According to r2SCAN molecular dynamics, a recoiling Ge atom in Ge [#227] (PKA coordinated by 4 Ge, 144-atom supercell, 0 K, recoil direction [-0.04 -0.73 1], 35° from the direction to a bonded neighbor, impact parameter 0.6 Å with the Ge atom 4.0 Å ahead, single trajectory, PKA energy 51.4 eV) has a time of maximum potential energy of 195.7 fs, a distance between the recoiling atom and its original site at the time of maximum PE of 5.54 angstrom and a minimum Ge–Ge distance reached in the cell of 1.64 angstrom.
According to r2SCAN molecular dynamics, a recoiling As atom in GaAs [#216] (144-atom simulation box at 0 K, one trajectory at recoil energy 27.1 eV, 4 bonded Ga neighbours, knock-on direction tilted approx. 3° from [110] and 33° from the direction towards one of them, As atom 4.0 Å forward along the recoil axis and 0.2 Å off it) has a time of maximum potential energy of 179.4 fs, a distance between the recoiling atom and its original site at the time of maximum PE of 5.40 angstrom, a minimum As–As distance reached in the cell of 1.93 angstrom, a d_min(As–Ga) reached in the cell of 1.74 angstrom and a minimum Ga–Ga distance reached in the cell of 2.16 angstrom.
According to r2SCAN molecular dynamics, a recoiling Si atom in SiGe [F-43m] (bonded to 4 Ge, 144-atom cell at 0 K, kicked about 3° off [110], 38° from pointing at a bonded neighbour, on a line that passes 0.2 Å from the Si atom 3.9 Å ahead, one trajectory after a recoil of 20.6 eV) has a time of maximum potential energy of 158.2 fs, a distance between the recoiling atom and its original site at the time of maximum PE of 4.57 angstrom, a minimum Ge–Ge distance reached in the cell of 2.28 angstrom, a d_min(Ge–Si) reached in the cell of 1.76 angstrom and a minimum Si–Si distance reached in the cell of 2.04 angstrom.
At the r2SCAN molecular dynamics level, a recoiling Si atom in Si₃N₄ (β-Si₃N₄ structure, supercell of 182 atoms at 0 K, struck atom bound to 4 N and launched with 74 eV at approx. 3° to [-1010], 55° from the vector to a bonded atom, N at forward distance 3.2 Å and lateral offset 0.9 Å, one simulation) shows a time of maximum potential energy of 65.8 fs, a distance between the recoiling atom and its original site at the time of maximum PE of 5.11 angstrom, a minimum N–N distance reached in the cell of 2.15 angstrom, a d_min(N–Si) reached in the cell of 1.24 angstrom and a minimum Si–Si distance reached in the cell of 1.63 angstrom.
At the r2SCAN molecular dynamics level, a recoiling Mg atom in MgO [#225] (6-fold coordinated by O, 184 atoms in the cell, 0 K, knock-on direction ≈3° from [211] and 37° from an outward bond vector, O atom 3.5 Å ahead and 1.1 Å off that line, one run with recoil energy 56.3 eV) shows a time of maximum potential energy of 63.2 fs, a distance between the recoiling atom and its original site at the time of maximum PE of 3.28 angstrom, a minimum Mg–Mg distance reached in the cell of 1.58 angstrom, a d_min(Mg–O) reached in the cell of 1.20 angstrom and a minimum O–O distance reached in the cell of 1.34 angstrom.
At the r2SCAN molecular dynamics level, a recoiling Si atom in SiC [P63mc] (4H polytype, on one of the polytype's inequivalent sites, bonded to 4 C, 192-atom cell at 0 K, kicked about 3° off the line of one of its bonds, away from that neighbour, 69° from pointing at a bonded neighbour, 69° from the c axis, on a line that passes 1.6 Å from the C atom 3.2 Å ahead, one trajectory after a recoil of 24.8 eV) shows a time of maximum potential energy of 48.5 fs, a distance between the recoiling atom and its original site at the time of maximum PE of 3.01 angstrom, a minimum C–C distance reached in the cell of 2.65 angstrom, a d_min(C–Si) reached in the cell of 1.62 angstrom and a minimum Si–Si distance reached in the cell of 1.97 angstrom.
According to r2SCAN molecular dynamics, a recoiling C atom in C [Fd-3m] (bonded to 4 C, 184-atom cell at 0 K, kicked along [-1 -0.52 -0.09], 43° from pointing at a bonded neighbour, on a line that passes 0.8 Å from the C atom 2.4 Å ahead, one trajectory after a recoil of 39.1 eV) has a time of maximum potential energy of 26.4 fs, a distance between the recoiling atom and its original site at the time of maximum PE of 2.40 angstrom and a minimum C–C distance reached in the cell of 1.06 angstrom.
At the r2SCAN molecular dynamics level, a recoiling Si atom in Si [#227] (PKA coordinated by 4 Si, 144-atom supercell, 0 K, recoil direction [1 0.47 0.85], 16° from the direction to a bonded neighbor, impact parameter 0.7 Å with the Si atom 2.3 Å ahead, single trajectory, PKA energy 14.3 eV) shows a time of maximum potential energy of 91.3 fs, a distance between the recoiling atom and its original site at the time of maximum PE of 1.68 angstrom and a minimum Si–Si distance reached in the cell of 1.66 angstrom.
At the r2SCAN molecular dynamics level, a recoiling O atom in SiO₂ (alpha-quartz lattice, 180-atom simulation box at 0 K, single 22.6 eV recoil event along [0.45 0.55 -1 -0.62] from a site 2-fold coordinated by Si, 48° off head-on with a bonded neighbor, O atom 4.5 Å along and 0.6 Å off the launch line) shows a time of maximum potential energy of 63.7 fs, a distance between the recoiling atom and its original site at the time of maximum PE of 4.28 angstrom, a minimum O–O distance reached in the cell of 1.42 angstrom, a d_min(O–Si) reached in the cell of 1.33 angstrom and a minimum Si–Si distance reached in the cell of 2.18 angstrom.
At the r2SCAN molecular dynamics level, a recoiling O atom in Al₂O₃ (corundum lattice, 190-atom box at 0 K, 35.7 eV transferred to an atom with 4 bonds to Al, knock-on direction roughly 3° from [0001], 49° from heading straight at a bonded atom, O atom 4.3 Å ahead lying 0.3 Å off the initial line of flight, single simulation) shows a time of maximum potential energy of 44.0 fs, a distance between the recoiling atom and its original site at the time of maximum PE of 4.00 angstrom, a minimum Al–Al distance reached in the cell of 2.46 angstrom, a d_min(Al–O) reached in the cell of 1.45 angstrom and a minimum O–O distance reached in the cell of 1.26 angstrom.
At the r2SCAN molecular dynamics level, a recoiling O atom in Si₂N₂O (sinoite-type, a > b > c, coordinated by 2 Si, 200-atom cell, T = 0 K, initial velocity along [0.34 -0.12 -1], 70° from a bond vector toward a neighbor, aimed to miss the N atom 3.4 Å ahead by 0.9 Å, one run at a recoil energy of 10.9 eV) shows a time of maximum potential energy of 37.8 fs, a distance between the recoiling atom and its original site at the time of maximum PE of 2.24 angstrom, a minimum N–N distance reached in the cell of 2.63 angstrom, a d_min(N–O) reached in the cell of 1.40 angstrom, a d_min(N–Si) reached in the cell of 1.64 angstrom and a minimum O–O distance reached in the cell of 2.31 angstrom.
According to r2SCAN molecular dynamics, a recoiling O atom in HfO2 (monoclinic baddeleyite structure, axes a < b < c, β = 99°, bonded to 4 Hf, 192-atom cell at 0 K, kicked along [0.99 -1 -0.94], 71° from pointing at a bonded neighbour, on a line that passes 0.1 Å from the O atom 3.6 Å ahead, one trajectory after a recoil of 14.3 eV) (remark: may be off, as a trajectory didn't conserve energy well) has a time of maximum potential energy of 62.9 fs, a distance between the recoiling atom and its original site at the time of maximum PE of 3.12 angstrom, a minimum Hf–Hf distance reached in the cell of 3.05 angstrom, a d_min(Hf–O) reached in the cell of 1.84 angstrom and a minimum O–O distance reached in the cell of 1.43 angstrom.